W2Ni3Si (#194), -1% [0001] uniaxial strain
functional: DFT-PBE
D(E) averaged from about 0.4 eV below to about 0.4 eV above E_F: 0.948 states/eV per atom
E(ε) − E(0): 1.702 meV per atom
uniaxial stress (+ tensile, − compressive): -4.137 GPa

WMoP2I2 (#26), under 1 GPa pressure
functional: DFT (LDA)
D(E) averaged from about 0.4 eV below to about 0.4 eV above E_F: 0.595 states/eV per atom

ScB5P6 (Amm2)
functional: DFT-PBE
D(E) averaged from about 0.4 eV below to about 0.4 eV above E_F: 0.237 states/eV per atom

CdSTe4 (#31)
functional: DFT-PBEsol
D(E) averaged from about 0.4 eV below to about 0.4 eV above E_F: 0.549 states/eV per atom